- TaOSe (Cmmm): DFT-LDA DOS near EF (about ±0.2 eV) 0.510 states/eV per atom
- ordered In0.5Al0.5P (P-4m2, #115), +1% [001] uniaxial strain: GW (G0W0 from PBEsol) calculated Eg 2.13 eV [lab value: In0.5Al0.5P (alloy, F-43m): smallest direct gap 2.61 eV (film, 6e+17 carriers per cm³, p-type cladding layer in laser structure, photoreflectance)]
- vacancy-ordered double perovskite Rb2TiCl6 (Fm-3m): SCAN calculated direct gap Eg,dir 2.468 eV
- monoclinic NbAlO4, (100) plane strained biaxially by +4.5%, remaining dimensions unchanged: optB86b-vdW (remark: doubtful) harmonic mean of the directional hole effective masses 4.325 m₀
- PbS (Fm-3m, #225), in the unit cell of PbSe: GW (G0W0 from LDA) calculated direct gap Eg,dir 1.237 eV [lab value: unstrained PbS (rocksalt, Fm-3m): smallest direct gap 0.41 eV (300 K)]
- Ni4Co2FeMn (Pmm2, #25): MACE-MPA-0 (machine-learned potential) atomic volume 11.4 Å³/atom
- ZnS (P6_3mc, #186), P = 12 GPa, initial structure: wurtzite: Stillinger-Weber (force field) H − H(R3m) 0.00 meV atom⁻¹
- rhombohedral BiFeO3 (R3c), +1% uniaxial strain along [0001]: HSE03 (remark: not the ground state) calculated Eg 2.50 eV
- Pb2ZnS2Te (I4mm): PET-OMAD-S (machine-learned potential) atomic volume 27.5 Å³/atom
- delta-TaN (Fm-3m, #225): LAK (remark: without LO-TO splitting) highest Γ-point phonon frequency 375 cm^-1
- ZrTiCrN3 (Imm2, #44): MACE-MPA-0 (machine-learned potential) atomic volume 10.2 Å³/atom
- β-Sn3N4, ε = +3% along [0001], all other strain components zero: DFT (PBE) mean nearest-neighbour (NN) spacing 2.069 angstrom, distance from nitrogen to the closest atom in its first coordination shell 2.057 angstrom, maximum first-shell bond length around nitrogen 2.086 angstrom
- WVTe4, two-dimensional crystal, in the unit cell of TaWTe4: r²SCAN+rVV10 calculated Eg 0.00 eV
- ReSTe (P-6m2, #187): PBE+D3(BJ) K0 51 GPa
- Al4PAs2Sb (Pmm2), +0.5% uniaxial strain along [001]: DFT (PBEsol) atomic volume 23.8 Å³/atom
- WMoS4 (P-6m2), +0.5% uniaxial strain along [0001]: r²SCAN+D3(BJ) atomic volume 18.0 Å³/atom
- NiCo3Si8 (Cmmm, #65), +2% [100] uniaxial strain: DFT (PBE) DOS near EF (about ±0.4 eV) 0.284 states/eV per atom, strain energy Es 2.953 meV atom⁻¹, uniaxial stress (tension positive) 4.054 GPa
- Cs2FBr (R-3m, #166): r2SCAN meta-GGA (remark: without LO-TO splitting) highest Γ-point phonon frequency 152 cm^-1
- VTaC2 (P4/mmm, #123): PET-OMat-S (machine-learned potential) G_Hill 190.3 GPa, Hill Young's modulus EH 471.1 GPa, C11 551.2 GPa, C12 208.9 GPa, C13 136.1 GPa, C33 630.5 GPa
- Mg2CaAs2 (P-3m1, #164): HSE06@PBE calculated direct gap Eg,dir 2.406 eV
- GaBiS2Te (Imm2, #44): PBE0 calculated Eg 2.35 eV
- Y2GeSiO7 (Cm, #8): DFT (PBE) (remark: doubtful) harmonic mean of the directional hole effective masses 3.008 m₀
- TaOCl3 (P4_2/mnm, #136), under 1.5 GPa pressure: rev-vdW-DF2 conduction-band effective mass 1.04 m₀
- InAuCu2 (F-43m, #216), under 16 GPa pressure: DFT (PBEsol) lattice parameter a 6.065 angstrom, calculated density 13.07 g/cm³, mean nearest-neighbour (NN) spacing 2.626 angstrom, distance from indium to the closest atom in its first coordination shell 2.626 angstrom, maximum first-shell bond length around indium 2.626 angstrom, volumetric strain -8.852 %